{"compound": "Li3AsO4", "space_group": "Pmn21", "method": "r2SCAN meta-GGA", "oxidation potential vs. Li metal [V]": 4.06, "reductive stability limit versus lithium metal [V]": 1.42, "gravimetric capacity from lithium released in the initial oxidation step [mAh/g]": 336, "first-step Li uptake capacity [mAh/g]": 336}